DFT results

compound	space group	system	functional	result
HfTi2C	Cmmm	-	r²SCAN	density of states within about 0.2 eV of the Fermi level 0.714 states/eV per atom; mean Fermi velocity 3.069 10⁵ m/s; shear modulus (Hill average) 75.93 GPa; Young's modulus (Hill average) 193.1 GPa; Poisson's ratio (Hill average) 0.271; longitudinal speed of sound in a polycrystal 5.637 km/s
Rb2HgTe	Fm-3m	-	DD-PBE0	calculated band gap 2.73 eV
Sc2S3	Immm	-	PET-OMAD-S (machine-learned potential)	shear modulus (Hill average) 30.08 GPa; Young's modulus (Hill average) 71.79 GPa; Poisson's ratio (Hill average) 0.193; longitudinal speed of sound in a polycrystal 5.147 km/s; transverse speed of sound in a polycrystal 3.174 km/s; elastic Debye temperature 379.7 K
TiGeO4	I-4m2, tetragonal	-2.4% biaxial strain in the (110) plane	PBEsol	static dielectric constant 17.2